Formula	System	Theory	Remark	Minimum energy thermochemically required for the reaction at 0 K [eV]
the gas-phase dissociative ionization e⁻ + ZnCl2(py) → ZnCl(py) + Cl⁺ + 2 e⁻	py: pyridine	PBE0-D3(BJ)//ωB97X-D3(BJ)	not checked against measurements	17.67
the gas-phase ion-pair formation e⁻ + AsI3 → AsI2⁺ + I⁻ + e⁻	-	r2SCAN-D4//ωB97X-D3(BJ)	not checked against measurements	6.87
the gas-phase dissociative ionization e⁻ + SiEt2Cl → SiEt2⁺ + Cl + 2 e⁻	-	ωB97M-V//ωB97X-D3(BJ)	not checked against measurements	11.26
gas-phase electron–IrBr$_3$ collision process yielding the IrBr$_2$⁺ fragment ion, a neutral Br atom and 2 free electrons	-	B2GP-PLYP-D3(BJ)//ωB97X-D3(BJ)	not checked against measurements; a ground state's spin is unsure	11.68